First-principles data

- CaRhF$_6$ (space group R$\bar{3}$): DFT-LDA average DOS within approximately ±0.2 eV of the Fermi level 0.919 states/eV per atom, spin polarisation near the Fermi level -95.70 %, highest spin moment of any atom 0.644 μB
- VHf$_2$TaSi$_4$ (space group Pmmm), under 3 GPa: WC average DOS within approximately ±0.2 eV of the Fermi level 0.508 states/eV per atom
- AuBiF$_6$ (space group Fm$\bar{3}$m): vdW-DF3-opt1 average DOS within approximately ±0.2 eV of the Fermi level 0.455 states/eV per atom
- Rh$_6$Pt (space group C2/m): optB86b-vdW average DOS within approximately ±0.2 eV of the Fermi level 1.426 states/eV per atom
- Pt$_3$Cu$_4$ (space group R3m), (0001)-plane biaxial strain: -1%: HSE average DOS within approximately ±0.2 eV of the Fermi level 0.309 states/eV per atom
- GaBiS$_4$ (space group Cmmm): AM05 average DOS within approximately ±0.2 eV of the Fermi level 0.694 states/eV per atom
- Nb$_2$Mo$_2$CN$_3$ (space group P3m1), under 4.5 GPa: revTPSS average DOS within approximately ±0.2 eV of the Fermi level 0.371 states/eV per atom
- TiNi$_2$In (space group P4/mmm): GGA-PBEsol average DOS within approximately ±0.2 eV of the Fermi level 0.598 states/eV per atom, mean Fermi speed 3.324 10⁵ m/s
- TaMn2Ga (space group P4/mmm), +3.6% biaxial strain in the (001) plane, other dimensions held: DFT-LDA average DOS within approximately ±0.2 eV of the Fermi level 0.770 states/eV per atom, mean Fermi speed 2.170 10⁵ m/s, spin polarisation near the Fermi level -74.74 %, highest spin moment of any atom 1.083 μB, spin-orbit-induced magnetic anisotropy energy (positive for an easy axis) 0.257 meV/atom, MAE density (easy axis if positive) 3.024 MJ/m³
- Ba2Ag4Sn3Bi (space group P-4m2): DFT-LDA average DOS within approximately ±0.2 eV of the Fermi level 0.447 states/eV per atom
- Y$_4$PdCu$_2$Zn (space group R$\bar{3}$m): HISS+SOC average DOS within approximately ±0.2 eV of the Fermi level 0.422 states/eV per atom
- WAg$_3$ (space group Pm$\bar{3}$m): r²SCAN average DOS within approximately ±0.2 eV of the Fermi level 2.052 states/eV per atom, mean Fermi speed 1.841 10⁵ m/s
- In$_3$GaNAs$_3$ (space group R3m): r²SCAN average DOS within approximately ±0.2 eV of the Fermi level 0.110 states/eV per atom
- Mo$_3$Co$_2$NiSi$_3$ (space group P3m1), -2% [1$\bar{1}$00] uniaxial strain: WC average DOS within approximately ±0.2 eV of the Fermi level 0.592 states/eV per atom
- GdSn (space group Pm$\bar{3}$m): PBEsol+U average DOS within approximately ±0.2 eV of the Fermi level 1.109 states/eV per atom, mean Fermi speed 4.326 10⁵ m/s, spin polarisation near the Fermi level 53.13 %, highest spin moment of any atom 7.061 μB
- Mg$_3$YTe$_4$ (space group Cmmm), (001)-plane biaxial strain: +2%: r²SCAN average DOS within approximately ±0.2 eV of the Fermi level 0.362 states/eV per atom, energy relative to the unstrained structure 6.207 meV/atom, avg. in-plane stress (+ = tension) 1.793 GPa
- InAl$_3$Sb$_4$ (space group Fmmm): r²SCAN average DOS within approximately ±0.2 eV of the Fermi level 0.551 states/eV per atom
- orthorhombic iron tetraboride, (001)-plane biaxial strain: +3%: r²SCAN+rVV10 average DOS within approximately ±0.2 eV of the Fermi level 0.376 states/eV per atom
- GeSn8C (space group Cm): HSE average DOS within approximately ±0.2 eV of the Fermi level 0.068 states/eV per atom
- Y5PAs4 (space group Immm), +2.4% biaxial strain in the (001) plane: HSE average DOS within approximately ±0.2 eV of the Fermi level 0.050 states/eV per atom
- Mn$_5$Ir$_4$ (space group I4/mmm), under 3 GPa: GGA-PBEsol (remark: not the ground state; doubtful) average DOS within approximately ±0.2 eV of the Fermi level 0.889 states/eV per atom, spin polarisation near the Fermi level 9.58 %, highest spin moment of any atom 2.344 μB
- CoCuInSb (space group P2/m), +1.6% uniaxial strain along [010]: r²SCAN average DOS within approximately ±0.2 eV of the Fermi level 0.466 states/eV per atom, energy relative to the unstrained structure 1.689 meV/atom, σ$_{uniaxial}$ (tensile > 0) 2.010 GPa
- Ni (space group Fm-3m): GGA-PBEsol average DOS within approximately ±0.2 eV of the Fermi level 1.675 states/eV per atom, mean Fermi speed 2.790 10⁵ m/s, spin polarisation near the Fermi level -79.82 %, Voigt–Reuss–Hill shear modulus 105.7 GPa, E$_{VRH}$ 274.4 GPa, C$_{11}$ 312.5 GPa; vs measured: shear modulus = 80 GPa, Young's modulus = 207 GPa, C11 = 247 GPa (cubic, single crystal, 298 K)
- Zr$_5$W$_3$ (space group P4/mmm): DFT-LDA average DOS within approximately ±0.2 eV of the Fermi level 1.472 states/eV per atom
- WFe2Ni (space group P4/mmm), +1.6% biaxial strain in the (001) plane, other dimensions held: GGA-PBEsol average DOS within approximately ±0.2 eV of the Fermi level 0.831 states/eV per atom, mean Fermi speed 2.516 10⁵ m/s, spin polarisation near the Fermi level -45.14 %, highest spin moment of any atom 1.082 μB, orbital contribution to the magnetic moment of the most magnetic element 0.038 μB, energy relative to the unstrained structure 10.24 meV/atom
- Ti$_6$Zn$_2$C (space group Fm$\bar{3}$m): GGA-PBEsol average DOS within approximately ±0.2 eV of the Fermi level 1.385 states/eV per atom
- Cu$_2$ZnGeSTe$_3$ (space group Cm), (001)-plane biaxial strain: +2.4%: BLYP average DOS within approximately ±0.2 eV of the Fermi level 0.069 states/eV per atom
- TaCo4Cu (space group F-43m), +1.5% biaxial strain in the (001) plane: r²SCAN average DOS within approximately ±0.2 eV of the Fermi level 1.019 states/eV per atom, spin polarisation near the Fermi level -53.93 %, highest spin moment of any atom 1.526 μB
- PtAg$_3$ (space group Pm$\bar{3}$m), under +2.4% shear between [001] and [110]: r²SCAN average DOS within approximately ±0.2 eV of the Fermi level 0.250 states/eV per atom, mean Fermi speed 9.608 10⁵ m/s, energy relative to the unstrained structure 1.469 meV/atom, shear component of the stress tensor 1.298 GPa
- Al5N3As2 (space group Cm): r²SCAN+D3(BJ) average DOS within approximately ±0.2 eV of the Fermi level 0.031 states/eV per atom
- Rh$_3$AgCu$_2$Al$_2$ (space group Pmmm), uniaxial [010] strain of +1.6%, laterally clamped: HSE average DOS within approximately ±0.2 eV of the Fermi level 0.213 states/eV per atom, energy relative to the unstrained structure 3.083 meV/atom, σ$_{uniaxial}$ (tensile > 0) 4.416 GPa
- Ti2FeIr2CuGa2 (space group P-4m2), -1.5% biaxial strain in the (001) plane, other dimensions held: r²SCAN average DOS within approximately ±0.2 eV of the Fermi level 0.370 states/eV per atom, spin polarisation near the Fermi level 15.88 %, highest spin moment of any atom 1.889 μB